First-principles data

The reaction [C4H9S]* + Y(MeCp)3 → MeCp* + [C4H9S]Y(MeCp)2 (Y(MeCp)3 = tris(methylcyclopentadienyl)yttrium) at a full inhibitor layer of butanethiol (bound by BuSH + OH* → C4H9S* + H2O; 3.3 per nm²) on a-HfO2 (6.7 OH/nm²) (1.19 nm² periodic slab, gas held at 10 Pa) was studied in transition-state theory on ωB97M-V//r²SCAN+rVV10 (remark: not checked against measurements; in the adsorbed product the ligand only bridges to the surface; one patch of a glass that a learned potential made; with estimated vibrations), where its Arrhenius desorption energy E_des of the gaseous product, T = 250 °C equals 1.69 eV and its 250 °C desorption rate constant of the gaseous product, as log10(k/s⁻¹) equals 5.0. The reaction N-H* + Ru(EtCp)2 → N-Ru(EtCp)* + EtCpH (Ru(EtCp)2 = bis(ethylcyclopentadienyl)ruthenium) on amorphous Si3N4 with F and NH surface densities of 4.3 and 4.3 nm⁻², respectively (1.16 nm² periodic slab, gas held at 10 Pa) was studied in transition-state theory on rev-vdW-DF2//r²SCAN+rVV10 (remark: not checked against measurements; its edge-sharing tetrahedra may be unusually reactive; one patch of a glass that a learned potential made; the slab has a lower form), where its Arrhenius desorption energy E_des of the gaseous product, T = 250 °C equals 1.58 eV and its 250 °C desorption rate constant of the gaseous product, as log10(k/s⁻¹) equals 4.4. The reaction O-H* + Ru(acac)2(CO)2 → O-Ru(acac)(CO)2* + Hacac (Ru(acac)2(CO)2 = bis(acetylacetonato)dicarbonylruthenium) at a full inhibitor layer of acetic acid (bound by AcOH + OH* → C2H3O2* + H2O; 0.7 per nm²) on SiOCH, modeled as methylated amorphous SiO2 with 2.8 Si-CH3 and 1.4 OH per nm² (1.45 nm² periodic slab, gas held at 10 Pa) was studied in transition-state theory on rev-vdW-DF2//r²SCAN+rVV10 (remark: not checked against measurements; one patch of a glass that a learned potential made; the slab may have a lower form; with estimated vibrations), where its Arrhenius desorption energy E_des of the gaseous product, T = 250 °C equals 0.71 eV and its 250 °C desorption rate constant of the gaseous product, as log10(k/s⁻¹) equals 12.0.